[DFT-r2SCAN] Mn2CoB2 (P4/mbm, tetragonal): magnetic moment = 1.4 μB/atom